Task: estimate the PET-OMat-S (machine-learned potential) result for Os substituting for Fe in Sc3FeC3 [Cmcm] (1 in 4).
Answer: ΔE_sub -0.3 eV

Q: What does HSE give for a tellurium substitutional on tantalum (Te_Ta) (site 2 of 2) in 6R-TaS2 (sublattice concentration 1/8) (remark: doubtful: it includes the strain energy of another functional's geometry)?
A: The ΔE_sub is 5.3 eV.

Q: What does OFR2 give for a gold substitutional on tantalum (Au_Ta) in D022 Al3Ta (sublattice concentration 1/9) (remark: doubtful: it includes the strain energy of another functional's geometry)?
A: The ΔE_sub is 1.6 eV.

Task: estimate the rVV10 result for a gold substitutional on antimony (Au_Sb) (next to 6 Se) in Sb2Se2Te [R3m] (sublattice concentration 1/14).
Answer: ΔE_sub 1.5 eV

Task: estimate the GGA-PBEsol result for a molybdenum substitutional on vanadium (Mo_V) (site 3 of 3) in RhV3Ta4 [P4/mmm] (sublattice concentration 1/12).
Answer: ΔE_sub -0.4 eV

Task: estimate the N12 result for a selenium substitutional on tellurium (Se_Te) in Cu2BeSiTe4 [I-42m] (sublattice concentration 1/16) (remark: doubtful: it includes the strain energy of another functional's geometry).
Answer: ΔE_sub -0.3 eV

Q: What does HSE give for a gold substitutional on niobium (Au_Nb) (site 2 of 2) in monoclinic NbTe2 [C2/m] (sublattice concentration 1/9) (remark: doubtful: it includes the strain energy of another functional's geometry)?
A: The ΔE_sub is 2.3 eV.

Task: estimate the BEEF-vdW result for a lead substitutional on thallium (Pb_Tl) in TlKTe2 [I4/mcm] (sublattice concentration 1/8) (remark: doubtful).
Answer: ΔE_sub -0.2 eV

Task: estimate the SG4 result for a lanthanum substitutional on barium (La_Ba) (site 2 of 2) in BaSb [P-62m] (sublattice concentration 1/18) (remark: doubtful: it includes the strain energy of another functional's geometry).
Answer: ΔE_sub -0.1 eV

Q: What does r²SCAN give for a zinc substitutional on vanadium (Zn_V) in VInO4 [Cmcm] (sublattice concentration 1/6)?
A: The ΔE_sub is 9.9 eV.

Q: What does SOGGA give for a mercury substitutional on copper (Hg_Cu) in Zn2Cu2Sr3As4 [P-3m1] (sublattice concentration 1/6) (remark: doubtful: it includes the strain energy of another functional's geometry)?
A: The ΔE_sub is 0.8 eV.

Q: What does r²SCAN give for a tin substitutional on magnesium (Sn_Mg) (11-fold site) in CuAg2Mg4 [R-3m] (sublattice concentration 1/16)?
A: The ΔE_sub is -0.1 eV.